We ran PBE0-D3(BJ) on gaseous [AlMe2(OEt)]2 and found that its Al-C bond length (central atom to ligand) is 1.957 Å, its Al-O bond length (central atom to ligand) is 1.853 Å, its IAO net atomic charge on the central aluminum atom is 1.23 e, its Q_Bader of the central Al is 2.41 e and its internuclear distance between the central atoms is 2.809 Å.
We ran ωB97X-D3(BJ) on the saddle point for the gas-phase Al(C2H5)3 + Si2H6 → AlH(C2H5)2 + CH3CH2SiH2SiH3 ligand-exchange reaction (on the singlet potential energy surface) and found that its distance between the Al and C atoms of the bond being broken is 2.10 Å, its order of the breaking aluminum-carbon bond from Mayer analysis is 0.59, its distance between the Si and H atoms of the bond being broken is 1.68 Å, its order of the breaking silicon-hydrogen bond from Mayer analysis is 0.45, its length of the developing aluminum–hydrogen bond is 1.67 Å and its Mayer bond order between the bond-forming Al and H atoms is 0.46.
We ran ωB97X-D3(BJ) on the transition state of the gas-phase ligand exchange MoH2Cp2 + AlCl3 → MoH2CpCl + AlCpCl2 (singlet channel, step 2 out of 2) and found that its separation of the aluminum and carbon atoms between which the reaction forms a bond is 1.99 Å and its MBO of the Al–C bond that forms in the reaction is 1.22.
When gaseous AlMe2(OEt) is calculated with PBE0-D3(BJ), the Al-C bond length (central atom to ligand) is 1.944 Å, the Al-O bond length (central atom to ligand) is 1.698 Å, the IAO net atomic charge on the central aluminum atom is 1.26 e and the Q_Bader of the central Al is 2.36 e.
We ran PBE0-D3(BJ) on gaseous Al(CF3)3 and found that its Al-C bond length (central atom to ligand) is 2.020 Å, its IAO net atomic charge on the central aluminum atom is 1.00 e and its Q_Bader of the central Al is 2.29 e.
When the product complex of the gas-phase reaction Al(CH3)3 + Si(OH)3(Si(OH)3) → Al(Si(OH)3)(CH3)2 + Si(OH)3(CH3) (singlet; second reactant: a molecular model of an oxygen vacancy, which is an Si-Si bond; surface modeled: silica) is calculated with ωB97X-D3(BJ), the length of the Al–C bond that is cleaved in the reaction is 4.73 Å, the Mayer bond order (MBO) of the Al–C bond cleaved during the reaction is 0.00, the Si–Si distance (breaking bond) is 3.69 Å, the MBO of the breaking Si–Si bond is 0.00, the separation of the aluminum and silicon atoms between which the reaction forms a bond is 2.48 Å and the MBO of the Al–Si bond that forms in the reaction is 0.80.
We ran ωB97X-D3(BJ) on the gas-phase reaction Al(CH3)3 + cyclo[CH2SiH2CH2SiH2] → Al(CH2SiH2CH2SiH2CH3)(CH3)2 (second reactant: a molecular model of a carbosilane ring of two Si; surface modeled: a low-k organosilicate) and found that its r(Al–C) of the reacting bond in the first reactant is 1.96 Å, its Mayer bond order of the reacting Al-C bond in the first reactant is 1.05, its atomic charge of Al in the first reactant from Hirshfeld population analysis is 0.59 e, its d(Si–C) of the reacting bond in the second reactant is 1.89 Å, its Mayer bond index for the Si-C bond that reacts in the second reactant is 1.03 and its Hirshfeld partial charge on Si at the reaction site of the second reactant is 0.34 e.
When the insertion channel of the gas-phase SiF2 + Al(CH3)3 reaction leading to Al(SiF2CH3)(CH3)2 is calculated with ωB97X-D3(BJ), the separation in the product of the aluminum and carbon atoms whose bond was cleaved is 3.74 Å, the MBO of the broken Al–C bond in the product is 0.00, the interatomic distance R(Al-Si) of the newly created bond in the product is 2.46 Å, the Al-Si Mayer BO (bond formed, product) is 0.87, the interatomic distance R(Si-C) of the newly created bond in the product is 1.86 Å and the Si-C Mayer BO (bond formed, product) is 1.11.
We ran ωB97X-D3(BJ) on the reactant complex (RC) for the ligand-exchange reaction Rh(CH2CHCH2)(CO)2 + AlH3 → RhH(CO)2 + AlH2(CH2CHCH2) in the gas phase (singlet spin state) and found that its separation of the aluminum and carbon atoms between which the reaction forms a bond is 3.22 Å and its MBO of the Al–C bond that forms in the reaction is 0.00.
We ran ωB97X-D3(BJ) on the product complex of the gas-phase reaction Al(CH3)3 + Si(OH)(OSiH3)3 → Al(CH3)2(OH) + Si(CH3)(OSiH3)3 (singlet; second reactant: a molecular model of a lone silanol; surface modeled: silica) and found that its length of the Al–C bond that is cleaved in the reaction is 3.48 Å, its Mayer bond order (MBO) of the Al–C bond cleaved during the reaction is 0.03, its length of the Si–O bond that is cleaved in the reaction is 4.03 Å, its Mayer bond order (MBO) of the Si–O bond cleaved during the reaction is 0.00, its separation of the aluminum and oxygen atoms between which the reaction forms a bond is 1.82 Å and its MBO of the Al–O bond that forms in the reaction is 0.74.
When an intermediate of the gas-phase ligand exchange Ti(CH3)Cl3 + AlH3 → TiHCl3 + AlH2(CH3) (singlet, with both the old and the new bonds) is calculated with ωB97X-D3(BJ), the separation of the aluminum and carbon atoms between which the reaction forms a bond is 2.14 Å and the MBO of the Al–C bond that forms in the reaction is 0.50.
When the gas-phase protolysis Al(CH3CH(CH3)O)(CH3)2 + HCl → Al(CH3CH(CH3)O)(CH3)Cl + CH4 is calculated with ωB97X-D3(BJ), the r(Al–C) of the reacting bond in the first reactant is 1.95 Å, the Mayer bond order of the reacting Al-C bond in the first reactant is 1.08, the atomic charge of Al in the first reactant from Hirshfeld population analysis is 0.61 e, the d(H–Cl) of the reacting bond in the second reactant is 1.28 Å and the Mayer bond index for the H-Cl bond that reacts in the second reactant is 0.99.
When the precursor complex for the gas-phase reaction between Al(CH3)3 and Si(O)(OSiH3)2 giving Al(OSi(CH3)(OSiH3)2)(CH3)2 (singlet; second reactant: a molecular model of a silanone, which is an Si=O; surface modeled: silica) is calculated with ωB97X-D3(BJ), the length of the Al–C bond that is cleaved in the reaction is 1.97 Å, the Mayer bond order (MBO) of the Al–C bond cleaved during the reaction is 1.01, the separation of the aluminum and oxygen atoms between which the reaction forms a bond is 4.65 Å, the MBO of the Al–O bond that forms in the reaction is 0.00, the separation of the silicon and carbon atoms between which the reaction forms a bond is 2.86 Å and the MBO of the Si–C bond that forms in the reaction is 0.12.
When the transition state of the gas-phase ligand exchange NiCp2 + AlH3 → NiHCp + AlH2Cp (triplet path, step 1 of 2) is calculated with ωB97X-D3(BJ), the separation of the aluminum and carbon atoms between which the reaction forms a bond is 2.32 Å and the MBO of the Al–C bond that forms in the reaction is 0.42.
When the gas-phase insertion Al(CH3CH(CH3)O)(CH3)2 + SiCl2 → Al(CH3CH(CH3)O)(SiCl2CH3)(CH3) is calculated with ωB97X-D3(BJ), the separation in the product of the aluminum and carbon atoms whose bond was cleaved is 3.76 Å, the MBO of the broken Al–C bond in the product is 0.00, the interatomic distance R(Al-Si) of the newly created bond in the product is 2.44 Å, the Al-Si Mayer BO (bond formed, product) is 0.82, the interatomic distance R(Si-C) of the newly created bond in the product is 1.86 Å and the Si-C Mayer BO (bond formed, product) is 1.16.
When the reactant complex of the gas-phase ligand exchange Ti(CH3)2Cp2 + AlH3 → TiH(CH3)Cp2 + AlH2(CH3) (singlet spin state) is calculated with ωB97X-D3(BJ), the separation of the aluminum and carbon atoms between which the reaction forms a bond is 2.34 Å and the MBO of the Al–C bond that forms in the reaction is 0.38.
We ran ωB97X-D3(BJ) on gaseous AlMe(NMe3)⁺ (doublet, cation of: methyl(trimethylamine)aluminium) and found that its distance from central Al to ligand C is 1.945 Å, its Al–N distance is 2.020 Å and its C–Al–N angle is 111 deg.
When gaseous Al(vinyl)3 is calculated with PBE0-D3(BJ), the Al-C bond length (central atom to ligand) is 1.943 Å, the IAO net atomic charge on the central aluminum atom is 1.05 e and the Q_Bader of the central Al is 2.31 e.
We ran ωB97X-D3(BJ) on the product complex of the gas-phase ligand exchange Al(CH3CH(CH3)O)(CH3)2 + AlH3 → AlH(CH3CH(CH3)O)(CH3) + AlH2(CH3) (singlet spin state) and found that its length of the Al–C bond that is cleaved in the reaction is 4.04 Å, its Mayer bond order (MBO) of the Al–C bond cleaved during the reaction is 0.00, its length of the Al–H bond that is cleaved in the reaction is 3.66 Å, its Mayer bond order (MBO) of the Al–H bond cleaved during the reaction is 0.00, its separation of the aluminum and hydrogen atoms between which the reaction forms a bond is 1.59 Å and its MBO of the Al–H bond that forms in the reaction is 0.97.
When the reactant complex of the gas-phase ligand exchange RhCp(CO)2 + AlH3 → RhH(CO)2 + AlH2Cp (singlet spin state) is calculated with ωB97X-D3(BJ), the separation of the aluminum and carbon atoms between which the reaction forms a bond is 3.14 Å and the MBO of the Al–C bond that forms in the reaction is 0.06.
We ran ωB97X-D3(BJ) on gaseous AlMe(SH)⁻ (singlet, anion of: methyl(sulfanyl)aluminium) and found that its Al–C distance is 2.042 Å, its Al–S distance is 2.335 Å and its C–Al–S angle is 93 deg.
We ran PBE0-D3(BJ) on gaseous Al(CH3CH(CH2)CH3)2(acac) (acac: acetylacetonate) and found that its Al-C bond length (central atom to ligand) is 1.967 Å, its Al-O bond length (central atom to ligand) is 1.847 Å, its Knizia IAO charge on the central Al atom is 1.18 e and its atoms-in-molecules (AIM) charge of the central Al is 2.42 e.
We ran ωB97X-D3(BJ) on gaseous AlEtCl⁻ (singlet, anion of: chloro(ethyl)aluminium) and found that its distance from central Al to ligand C is 2.040 Å, its Al–Cl distance is 2.298 Å and its C–Al–Cl angle is 95 deg.
When gaseous AlMe2(OAc)⁻ (doublet, anion of: (acetato)dimethylaluminium) is calculated with ωB97X-D3(BJ) (remark: the ion is at best metastable), the distance from central Al to ligand C is 1.992 Å, the distance from central Al to ligand O is 1.821 Å, the bond angle ∠(C–Al–C) is 111 deg, the min ∠C-Al-O is 116 deg, the largest angle subtended at Al by C and O is 117 deg and the bond angle ∠(O–Al–O) is 76 deg.
We ran ωB97X-D3(BJ) on gaseous AlEt2⁺ (singlet, cation of: diethylaluminium) and found that its distance from central Al to ligand C is 1.917 Å and its bond angle ∠(C–Al–C) is 177 deg.
When an intermediate of the gas-phase ligand exchange Mo(CH2CHCH2)Cp(CO)2 + AlCl3 → MoCpCl(CO)2 + Al(CH2CHCH2)Cl2 (singlet, with both the old and the new bonds) is calculated with ωB97X-D3(BJ), the separation of the aluminum and carbon atoms between which the reaction forms a bond is 1.96 Å and the MBO of the Al–C bond that forms in the reaction is 1.01.
We ran ωB97X-D3(BJ) on gaseous AlMe(acac)⁻ (triplet, anion of: (acetylacetonato)(methyl)aluminium) (remark: a ground state's spin is unsure) and found that its distance from central Al to ligand C is 1.991 Å, its distance from central Al to ligand O is 1.793 Å, its min ∠C-Al-O is 110 deg, its largest angle subtended at Al by C and O is 111 deg and its bond angle ∠(O–Al–O) is 102 deg.
We ran ωB97X-D3(BJ) on the reactant complex (RC) for the ligand-exchange reaction Al(CH3)2Cl + AlH(CH3)2 → AlH(CH3)Cl + Al(CH3)3 in the gas phase (singlet spin state) and found that its length of the Al–C bond that is cleaved in the reaction is 1.94 Å, its Mayer bond order (MBO) of the Al–C bond cleaved during the reaction is 1.12, its length of the Al–H bond that is cleaved in the reaction is 1.72 Å, its Mayer bond order (MBO) of the Al–H bond cleaved during the reaction is 0.47, its separation of the aluminum and hydrogen atoms between which the reaction forms a bond is 1.72 Å and its MBO of the Al–H bond that forms in the reaction is 0.47.
When gaseous [AlMe2Br]2 is calculated with PBE0-D3(BJ), the Al-C bond length (central atom to ligand) is 1.943 Å, the Al-Br bond length (central atom to ligand) is 2.477 Å, the IAO net atomic charge on the central aluminum atom is 0.96 e, the Q_Bader of the central Al is 2.31 e and the internuclear distance between the central atoms is 3.399 Å.
We ran ωB97X-D3(BJ) on the exchange reaction AlH(CH3)2(g) + Zn(C2H5)2(g) → AlH(C2H5)(CH3)(g) + Zn(C2H5)(CH3)(g) and found that its distance between the newly bonded Al and C atoms in the first product is 1.96 Å, its Al–C Mayer bond order in the first product (new bond) is 1.02, its q_Hirshfeld(Al) in product 1 is 0.55 e, its d(Zn–C) of the new bond in the second product is 1.94 Å, its Mayer bond order of the second product's new zinc–carbon bond is 1.01 and its q(Zn) (Hirshfeld, second product) is 0.48 e.
We ran ωB97X-D3(BJ) on the product complex of the gas-phase ligand exchange Al(CH3)2Cl + AlCl3 → Al(CH3)Cl2 + Al(CH3)Cl2 (singlet spin state) and found that its separation of the aluminum and carbon atoms between which the reaction forms a bond is 1.92 Å and its MBO of the Al–C bond that forms in the reaction is 1.17.
We ran ωB97X-D3(BJ) on an intermediate of the gas-phase ligand exchange Ir(EtCp)(chd) + AlCl3 → Ir(chd)Cl + Al(EtCp)Cl2 (singlet, with both the old and the new bonds; chd: 1,3-cyclohexadiene) and found that its separation of the aluminum and carbon atoms between which the reaction forms a bond is 1.98 Å and its MBO of the Al–C bond that forms in the reaction is 1.04.